Task: estimate the PBEsol (partly with r²SCAN force constants) + T-matrix result for cobalt incorporated on the carbon sublattice in zincblende SiC (q = +2, S = 1/2, Co displaced into an interstitial-vacancy-like configuration) (remark: not checked against measurements; the defect's scattering is probably a little low; a charged defect's resonance can depend on the cell's size; leaves out scattering by the defect's spin or reorientation; from a small supercell, whose images affect the defect strongly; the force constants are rough; sensitive to a small gap between the defect's levels).
Answer: lowest resonant phonon-scattering frequency (sharp or broad, from the scattering phase shifts) 3.7 THz

Task: estimate the HSE06 (partly with r²SCAN force constants) + T-matrix result for tantalum incorporated on the aluminum sublattice in w-AlN (defect charge of +2) (remark: not checked against measurements; the defect's scattering is probably a little low; a charged defect's resonance can depend on the cell's size).
Answer: lowest resonant phonon-scattering frequency (sharp or broad, from the scattering phase shifts) 3.3 THz

Q: What does PBEsol (partly with r²SCAN force constants) + T-matrix give for gallium incorporated on the indium sublattice in bixbyite In$_{2}$O$_{3}$ (In position of site symmetry S$_{6}$, charge state 0) (remark: not checked against measurements)?
A: The lowest resonant phonon-scattering frequency (sharp or broad, from the scattering phase shifts) is 3.7 THz.

Task: estimate the r²SCAN + T-matrix result for B on In's site in ZnInGaO4 [R3m] (ordered model, charge +3, 1 unpaired electron, B relaxed off the site) (remark: not checked against measurements; the defect's scattering is probably a little low; a charged defect's resonance can depend on the cell's size; leaves out scattering by the defect's spin or reorientation; the real, disordered material conducts heat much less well).
Answer: lowest resonant phonon-scattering frequency (sharp or broad, from the scattering phase shifts) 2.1 THz

Q: What does PBEsol (partly with r²SCAN force constants) + T-matrix give for copper at an interstitial site in cubic AlSb [F$\bar{4}$3m, no. 216] (defect charge of +1) (remark: not checked against measurements; the defect's scattering is probably a little low; a charged defect's resonance can depend on the cell's size; rough, as an atom is too loosely held to be harmonic)?
A: The lowest resonant phonon-scattering frequency (sharp or broad, from the scattering phase shifts) is 1.3 THz.

Task: estimate the HSE06 (partly with r²SCAN force constants) + T-matrix result for arsenic at an interstitial site in corundum (Al$_{2}$O$_{3}$) (defect charge of +3) (remark: not checked against measurements; the defect's scattering is probably a little low; a charged defect's resonance can depend on the cell's size).
Answer: lowest resonant phonon-scattering frequency (sharp or broad, from the scattering phase shifts) 5.2 THz

Task: estimate the r²SCAN + T-matrix result for interstitial F in α-Ga2O3 [R-3c] (charge -1) (remark: not checked against measurements; the defect's scattering is probably a little low; a charged defect's resonance can depend on the cell's size).
Answer: lowest resonant phonon-scattering frequency (sharp or broad, from the scattering phase shifts) 4.1 THz

Task: estimate the HSE06 (partly with r²SCAN force constants) + T-matrix result for arsenic incorporated on the hafnium sublattice in monoclinic HfO$_{2}$ (defect charge of +1) (remark: not checked against measurements; the defect's scattering is probably a little low; a charged defect's resonance can depend on the cell's size; the host's anharmonic force constants fit less well than usual).
Answer: lowest resonant phonon-scattering frequency (sharp or broad, from the scattering phase shifts) 4.4 THz